According to HSE06, a lead atom occupying a molybdenum lattice site (next to 2 Cu, 8 Mo and 4 Ru) in tetragonal Mo2RuCu (#99) (1 in 16) has a mean density of states in a window of roughly ±0.4 eV centred on EF of 0.649 states/eV per atom.
At the LDA level, cubic Mn3CoSi (#198) shows a mean density of states in a window of roughly ±0.4 eV centred on EF of 1.268 states/eV per atom, a spin polarization near the Fermi level of 11.39 % and a maximum site-projected spin moment of 0.962 μ_B.
At the rev-vdW-DF2 level, a chlorine atom occupying a phosphorus lattice site (8-fold site) in monoclinic tungsten diphosphide (12.5% Cl) shows a mean density of states in a window of roughly ±0.4 eV centred on EF of 0.357 states/eV per atom.
At the vdW-DF-C09 level, a platinum atom occupying a copper lattice site (site 3 of 5) in orthorhombic LaCu10In (#47) (1 in 20) shows a mean density of states in a window of roughly ±0.4 eV centred on EF of 0.410 states/eV per atom.
At the r²SCAN+D3(BJ)+SOC level, a neutral rhodium vacancy defect in monoclinic RhCu2Zn5 (#12) (32-atom cell) shows a mean density of states in a window of roughly ±0.4 eV centred on EF of 0.269 states/eV per atom.
At the HSE06 level, tetragonal TaCoAl5 (#123) shows a mean density of states in a window of roughly ±0.4 eV centred on EF of 0.360 states/eV per atom.
At the MS0 level, a platinum atom occupying a gold lattice site in cubic TiCo4Au (#216) (1 in 4) (remark: doubtful) shows a mean density of states in a window of roughly ±0.4 eV centred on EF of 0.809 states/eV per atom, a spin polarization near the Fermi level of -46.77 %, a net spin magnetisation per cell of 21.74 μ_B and a maximum site-projected spin moment of 1.740 μ_B.
At the r2SCAN level, orthorhombic LaCo2Pt3 (#65) shows a mean density of states in a window of roughly ±0.4 eV centred on EF of 0.570 states/eV per atom, a spin polarization near the Fermi level of -48.47 %, an isotropic shear modulus μ (Hill approximation) of 60.36 GPa, an isotropic Young's modulus in the Voigt–Reuss–Hill (VRH) scheme of 161.0 GPa, a maximum site-projected spin moment of 2.080 μ_B and a Poisson's ratio (Voigt–Reuss–Hill average) of 0.334.
According to SOGGA, Mn2Pt5Zn (Pbam) has a mean density of states in a window of roughly ±0.4 eV centred on EF of 0.531 states/eV per atom, a spin polarization near the Fermi level of 48.48 % and a maximum site-projected spin moment of 3.765 μ_B.
According to MS-PBEl, rhombohedral Nb4Ru (#166) has a mean density of states in a window of roughly ±0.4 eV centred on EF of 0.667 states/eV per atom.
According to HISS, rhombohedral La2AsTe (#160) has a mean density of states in a window of roughly ±0.4 eV centred on EF of 0.447 states/eV per atom.
According to r²SCAN+D3(BJ)-ATM, triclinic Hf2S2SeTe (#1) has a mean density of states in a window of roughly ±0.4 eV centred on EF of 0.139 states/eV per atom.
According to r²SCAN+SOC, trigonal Hf2ZrC3 (#164) has a mean density of states in a window of roughly ±0.4 eV centred on EF of 0.126 states/eV per atom.
According to HSE06+D3(BJ), monoclinic hafnium tritelluride (#11) has a mean density of states in a window of roughly ±0.4 eV centred on EF of 0.238 states/eV per atom.
According to PBEsol, a gold atom occupying a copper lattice site (site 5 of 5) in monoclinic NiCu8Al3 (#5) (1 in 32) has a mean density of states in a window of roughly ±0.4 eV centred on EF of 0.354 states/eV per atom.
At the r²SCAN+SOC level, La substituting for Y in Y2ZrN3 (I4/mmm) (1 in 10) shows a mean density of states in a window of roughly ±0.4 eV centred on EF of 0.191 states/eV per atom.
According to MS-B86bl, an arsenic atom occupying a nickel lattice site in CrB-type nickel monoboride (1 in 12) has a mean density of states in a window of roughly ±0.4 eV centred on EF of 0.397 states/eV per atom.
At the rev-vdW-DF2 level, an indium atom occupying a silver lattice site in orthorhombic AgSn5 (#69) (1 in 4) shows a mean density of states in a window of roughly ±0.4 eV centred on EF of 0.474 states/eV per atom.
At the r2SCAN level, Ca2Rh4AlSi3 (C222) shows a mean density of states in a window of roughly ±0.4 eV centred on EF of 0.421 states/eV per atom.
According to r2SCAN, a neutral scandium vacancy defect in tetragonal BaScP (#129) (24-atom cell) has a mean density of states in a window of roughly ±0.4 eV centred on EF of 0.877 states/eV per atom.
At the BEEF-vdW level, a neutral Cu-on-Ti antisite (next to 4 Cu and 8 Ti) in Ti3Cu (P4/mmm) (32-atom cell) (remark: doubtful: the average over energy may be far from the value at the Fermi level itself, and can even change the other way) shows a mean density of states in a window of roughly ±0.4 eV centred on EF of 1.087 states/eV per atom.
According to PBEsol, a germanium atom occupying a silicon lattice site (site 1 of 2) in orthorhombic Hf2MoPtSi2 (#26) (1 in 8) has a mean density of states in a window of roughly ±0.4 eV centred on EF of 0.622 states/eV per atom.
According to PBEsol, a tungsten atom occupying a lithium lattice site in tetragonal LiZr3 (#139) (1 in 8) has a mean density of states in a window of roughly ±0.4 eV centred on EF of 1.068 states/eV per atom.
According to HSE06, an aluminum atom occupying a silicon lattice site in tetragonal Co2HfSi2 (#139) (1 in 10) has a mean density of states in a window of roughly ±0.4 eV centred on EF of 0.286 states/eV per atom.
According to SCAN+rVV10, a neutral Ta vacancy (site 1 of 3) in Ta4Nb3VC8 (P2/m) (32-atom cell) has a mean density of states in a window of roughly ±0.4 eV centred on EF of 0.354 states/eV per atom.
At the r2SCAN level, an aluminum atom occupying a tin lattice site in tetragonal HfPd9Sn2 (#123) (1 in 4) shows a mean density of states in a window of roughly ±0.4 eV centred on EF of 0.293 states/eV per atom.
At the r²SCAN+D3(BJ)-ATM level, orthorhombic Ca2In8Ga (#65) shows a mean density of states in a window of roughly ±0.4 eV centred on EF of 0.425 states/eV per atom.
At the LDA level, tetragonal UBiTe (#129) shows a mean density of states in a window of roughly ±0.4 eV centred on EF of 2.440 states/eV per atom, a spin polarization near the Fermi level of 86.14 % and a maximum site-projected spin moment of 2.365 μ_B.
At the GFN1-xTB (tight binding) level, a neutral silicon vacancy defect (site 9 of 9) in orthorhombic ordered Ge0.5Si4.5C (#25) (48-atom cell) shows a mean density of states in a window of roughly ±0.4 eV centred on EF of 0.160 states/eV per atom.
According to r²SCAN-L, Co2In2SnBi (Cm) has a mean density of states in a window of roughly ±0.4 eV centred on EF of 0.778 states/eV per atom.
At the HSE06 level, a platinum atom occupying a gold lattice site in hexagonal Y3Au2Al3 (#189) (16.7% Pt) shows a mean density of states in a window of roughly ±0.4 eV centred on EF of 0.471 states/eV per atom.
At the PBEsol level, NbRhNi2 (Pmmn) shows a mean density of states in a window of roughly ±0.4 eV centred on EF of 0.654 states/eV per atom.